Calculated properties

Within HISS, interstitial H in amorphous InGaZnO4 of low density (4.75 g/cm³) (168-atom sample no. 8, Fermi level at the conduction band minimum, against ½H2) (remark: a learned potential made the glass; not checked against measurements) is found to have a formation energy at the most stable site (charge +1) of -1.01 eV and a formation energy at the most stable site (charge -1, counting only the hydride at -1) of -0.06 eV.